First-principles data

Compound & Symmetry & Method & K$_{0}$ [GPa] \\
\hline
AlVO4 & Cmmm & DFT-PBE & 202 \\
IrPS & Pmn2$_{1}$ & PET-MAD-S 1.6+D3(BJ) (machine-learned potential) & 193 \\